First-principles data

AgGa$_6$ (P4/mmm) by DFT-PBEsol → DOS within ~0.4 eV of E$_F$ 0.362 states/eV per atom
RuPd3Ni2 (P2/m) by DFT-PBEsol (remark: doubtful: it relaxed to a cell whose proportions differ from the given one's by over 8%) → DOS within ~0.4 eV of E$_F$ 1.718 states/eV per atom, Voigt–Reuss–Hill shear modulus 92.39 GPa, Young's modulus (Voigt–Reuss–Hill average) 244.3 GPa, polycrystalline Poisson's ratio ν (Hill average) 0.322, isotropic aggregate V$_P$ 5.554 km/s, transverse sound velocity v$_t$ of the polycrystalline aggregate 2.846 km/s
Rh$_5$AuIn$_4$ (P4/mmm), silver at the rhodium position (next to 8 In and 6 Rh), 1 out of 20 by DFT-PBEsol → DOS within ~0.4 eV of E$_F$ 0.572 states/eV per atom
LuB$_2$C (Pbam), neutral vacancy on the lutetium sublattice, 32-site supercell by rev-vdW-DF2 → DOS within ~0.4 eV of E$_F$ 0.181 states/eV per atom
Ca$_3$Ni$_7$B$_2$ (C2/m), silver at the nickel position (12-fold site), 1 out of 21 by DFT (r2SCAN) → DOS within ~0.4 eV of E$_F$ 0.366 states/eV per atom
La2CuO4 (Cmce), Pb substituting for La, 1 in 8 by HISS → DOS within ~0.4 eV of E$_F$ 0.107 states/eV per atom
Sc$_2$C (P$\bar{3}$m1), calcium at the scandium position, 1 out of 18 by vdW-DF2 → DOS within ~0.4 eV of E$_F$ 0.853 states/eV per atom
spinel Mg$_2$VO$_4$, silver at the magnesium position, 1 out of 8 by optB88-vdW → DOS within ~0.4 eV of E$_F$ 0.343 states/eV per atom, near-E$_F$ spin polarization 95.52 %, total spin moment per cell 3 Bohr magnetons, largest on-site spin moment 0.880 Bohr magnetons
YAuGe (Cmc2$_1$) by DFT-PBEsol (remark: doubtful: the average over energy may be far from the value at the Fermi level itself, and can even change the other way) → DOS within ~0.4 eV of E$_F$ 0.332 states/eV per atom
Cu2GeS3 (Imm2), Zn substituting for Cu, 1 in 10 by SCAN+rVV10 → DOS within ~0.4 eV of E$_F$ 0.127 states/eV per atom
CsMnVCl6 (P312) by DFT-PBEsol → DOS within ~0.4 eV of E$_F$ 0.465 states/eV per atom, near-E$_F$ spin polarization 100 %, largest on-site spin moment 4.352 Bohr magnetons
HfTaV2Ge2 (P4mm), neutral Ta vacancy, 24-atom cell by r2SCAN+SOC → DOS within ~0.4 eV of E$_F$ 0.508 states/eV per atom